one extra Sn atom in organosilicate glass (SiCOH) with a 1:1 methyl:Si ratio, charge q = 0, average of all cells by r²SCAN (remark: not checked against measurements; the glass is a bond-switching model; a lower path may be missing) => E_m for migration 10 Å away from the lowest-energy site 2.23 eV
an extra Ir atom in amorphous SiOₓ with x = 1.5, charge 0, mean over cells by r²SCAN (remark: not checked against measurements; the glass is a bond-switching model; may be too low, as a lower state was found) => E_m for migration 10 Å away from the lowest-energy site 3.49 eV
an extra Co atom in amorphous TeO2, charge +2, mean over cells by r2SCAN+rVV10 on r2SCAN geometries (remark: not checked against measurements; a learned potential made the glass) => E_m for migration 10 Å away from the lowest-energy site 1.59 eV
Co atom inserted into amorphous HfSiO4, charge q = 0, average of all cells by DD-PBE0 on r2SCAN geometries (remark: not checked against measurements; a learned potential made the glass; charge or spin leaves the guest in some cells; an electronic state is unsure) => E_m for migration 10 Å away from the lowest-energy site 1.15 eV
Zn interstitial in amorphous SiOCN with an H content of 11%, charge q = 0, average of all cells by r²SCAN (remark: not checked against measurements; the glass is a bond-switching model; a lower path may be missing; an electronic state is unsure) => E_m for migration 10 Å away from the lowest-energy site 2.71 eV
Al atom inserted into amorphous HfAl2O5, charge q = +3, average of all cells by r²SCAN (remark: not checked against measurements; a learned potential made the glass; a saddle is unconfirmed; may be too low, as a lower state was found; a lower path may be missing; the glass settles at the lowest site, which raises the barrier) => E_m for migration 10 Å away from the lowest-energy site 3.88 eV
an extra Ir atom in amorphous silicon oxycarbide with 9% C and no H, charge +1, mean over cells by HSE06 on r2SCAN geometries (remark: not checked against measurements; the glass is a bond-switching model) => E_m for migration 10 Å away from the lowest-energy site 3.90 eV
interstitial Mn impurity in carbon-doped silicon oxide (SiCOH) with 2 CH3 per 3 Si, charge q = +1, average of all cells by DD-PBE0 on r2SCAN geometries (remark: not checked against measurements; the glass is a bond-switching model) => E_m for migration 10 Å away from the lowest-energy site 0.75 eV
Ir atom inserted into amorphous ZrO2, charge q = 0, average of all cells by r2SCAN+rVV10 on r2SCAN geometries (remark: not checked against measurements; a learned potential made the glass; a lower path may be missing) => E_m for migration 10 Å away from the lowest-energy site 2.64 eV
an extra Co atom in amorphous HfAl2O5, charge +2, mean over cells by PBEsol on r2SCAN geometries (remark: not checked against measurements; a learned potential made the glass; an electronic state is unsure; a lower path may be missing) => E_m for migration 10 Å away from the lowest-energy site 2.08 eV
Rh atom inserted into amorphous GeS2, charge q = +1, average of all cells by r2SCAN+rVV10 on r2SCAN geometries (remark: not checked against measurements; a learned potential made the glass; the guest binds to a flaw of the glass in some cells; the glass settles at the lowest site, which raises the barrier) => E_m for migration 10 Å away from the lowest-energy site 2.32 eV
one additional Co atom in normal-density a-SiO2 (bond-switching model), charge q = 0, average of all cells by DD-PBE0 on r2SCAN geometries (remark: not checked against measurements; the glass is a bond-switching model; an electronic state is unsure) => E_m for migration 10 Å away from the lowest-energy site 0.83 eV
an extra Sn atom in phosphosilicate glass with one P to eight Si, charge 0, mean over cells by PBEsol on r2SCAN geometries (remark: not checked against measurements; the glass is a bond-switching model; an electronic state is unsure; a lower path may be missing; charge or spin leaves the guest in some cells) => E_m for migration 10 Å away from the lowest-energy site 3.00 eV
Rh atom inserted into amorphous ZrO2, charge q = 0, average of all cells by HSE06 on r2SCAN geometries (remark: not checked against measurements; a learned potential made the glass) => E_m for migration 10 Å away from the lowest-energy site 2.18 eV
Ir atom inserted into amorphous Y2O3, charge q = +1, average of all cells by r²SCAN (remark: not checked against measurements; a learned potential made the glass; a lower path may be missing) => E_m for migration 10 Å away from the lowest-energy site 3.96 eV
Mg atom inserted into amorphous CaMgSi2O6, charge q = +2, average of all cells by HSE06 on r2SCAN geometries (remark: not checked against measurements; a learned potential made the glass; a lower path may be missing) => E_m for migration 10 Å away from the lowest-energy site 2.25 eV
Rh atom inserted into amorphous Nb2O5, charge q = 0, average of all cells by DD-PBE0 on r2SCAN geometries (remark: not checked against measurements; a learned potential made the glass) => E_m for migration 10 Å away from the lowest-energy site 1.27 eV
an extra Ni atom in organosilicate glass (SiCOH) with one methyl group to three Si, charge +1, mean over cells by r²SCAN (remark: not checked against measurements; the glass is a bond-switching model; a saddle is unconfirmed; a lower path may be missing) => E_m for migration 10 Å away from the lowest-energy site 0.86 eV
Co atom inserted into amorphous La2Hf2O7, charge q = 0, average of all cells by HSE06 on r2SCAN geometries (remark: not checked against measurements; a learned potential made the glass) => E_m for migration 10 Å away from the lowest-energy site 1.54 eV
excess Tl atom dissolved in fluorosilicate glass (SiOF) at 7% F, charge q = +1, average of all cells by r2SCAN+rVV10 on r2SCAN geometries (remark: not checked against measurements; the glass is a bond-switching model) => E_m for migration 10 Å away from the lowest-energy site 1.11 eV